1. BaTiO3 (100) [Amm2]/BaS (100) [Fm-3m] junction: r2SCAN+rVV10 work of interfacial separation 0.764 J/m^2, smallest cross-interface atomic separation 2.35 Å, interfacial dipole shift 1.10 eV
2. Si2CN4 (100) [Aea2]/RuAl2 (111) [Fddd]: r2SCAN+rVV10 with HSE06 band edges valence band offset (Si2CN4 relative to RuAl2) -3.30 eV, conduction band offset (Si2CN4 relative to RuAl2) 1.87 eV
3. Bi2Te3 on PtSeS: r2SCAN+rVV10 with HSE06 band edges (remark: this method failed a lab check: barrier for holes) valence band offset (PtSeS relative to Bi2Te3) -0.926 eV
4. Ho (10-10) [P63/mmc]/Al5C3N (0001) [P63/mmc] junction: r2SCAN+rVV10 smallest cross-interface atomic separation 2.52 Å, interfacial dipole shift 0.584 eV
5. 2L-InOBr: r2SCAN+rVV10 (remark: this method failed a lab check: normal stiffness) kn 36.4 GPa/nm
6. Bi2O2Se (103) [I4/mmm]/SiS2 (110) [Ibam]: r2SCAN+rVV10 with HSE06 band edges valence band offset (Bi2O2Se relative to SiS2) 1.52 eV, conduction band offset (Bi2O2Se relative to SiS2) -1.41 eV
7. Mg2PN3 (100) [Cmc21]/Zn2PN3 (100) [Cmc21]: r2SCAN+rVV10 with HSE06 band edges valence band offset (Mg2PN3 relative to Zn2PN3) -0.215 eV, conduction band offset (Mg2PN3 relative to Zn2PN3) 0.723 eV
8. NiAs (10-10) [P63/mmc]/TiC (100) [Fm-3m] junction: r2SCAN+rVV10 work of interfacial separation 1.70 J/m^2, smallest cross-interface atomic separation 1.89 Å, work function of NiAs minus that of TiC 0.481 eV
9. NaBr (100) [Fm-3m]/AlSb (110) [F-43m] junction: r2SCAN+rVV10 work of interfacial separation 0.289 J/m^2, smallest cross-interface atomic separation 2.58 Å, interfacial dipole shift -1.37 eV
10. P42/mnm RuO2(101) on R-3m Ba2NF(10-14): r2SCAN+rVV10 (remark: this method failed a lab check: work of separation) work of interfacial separation 1.54 J/m^2
11. NiSi (001) [Pnma]/In4Se3 (010) [Pnnm] junction: r2SCAN+rVV10 smallest cross-interface atomic separation 2.38 Å, interfacial dipole shift 0.324 eV
12. TiN (100) [Fm-3m]/RbTmS2 (10-14) [R-3m] interface: r2SCAN+rVV10 with HSE06 band edges (remark: this method failed a lab check: a barrier's change between two metals on one substrate; 4f levels left out) electron Schottky barrier 0.528 eV, hole Schottky barrier 2.65 eV